Calculated properties

We ran r²SCAN on r²SCAN+rVV10 geometries on a polar o-phase (Pca21) Hf$_{0.5}$Zr$_{0.5}$O$_{2}$ (101) film with 8 layers of metal ions and vacuum on both sides (P$_{s}$ along c, interleaved Hf and Zr atomic layers, double-sided HF adsorption, 1 per side per 37 Å² cell) (remark: not checked against measurements; it may have no barrier to the lower form; sensitive to the arrangement of H; only metastable) and found that its vacuum level offset ΔE$_{vac}$ (positive polar face minus negative polar face) is -2.22 eV. We ran r²SCAN on r²SCAN+rVV10 geometries on a polar o-phase (Pca21) ZrO$_{2}$ (111) film with 5 layers of metal ions and vacuum on both sides (c-axis polarization, 1 HCl added to each side of the slab, in-plane cell area 46 Å²) (remark: not checked against measurements; it may have no barrier to the lower form; sensitive to the arrangement of H; only metastable) and found that its vacuum level offset ΔE$_{vac}$ (positive polar face minus negative polar face) is -1.35 eV.